Within r2SCAN on r2SCAN+rVV10 geometries, intact adsorbed CO on HfO2(-111) (monoclinic, clean surface) (coverage 0.76 × 10¹⁴ cm⁻²) is found to have a shift of the vacuum level by the adsorbate (relative to the adsorbate-free surface) of -0.18 eV.